{"compound": "F solute at the Σ3 (112)[11̄0] STGB in fcc Cu", "system": "A = 0.63 nm² per solute", "method": "RPBE", "remark": "the same calculation in r2SCAN missed its lab check", "minimum segregation energy over all sites, relative to a substitutional site in bulk Cu (negative if bound) [eV]": -0.39}